HfZr3O8 (space group No. 166)
functional: WC
theoretical smallest direct gap: 3.689 eV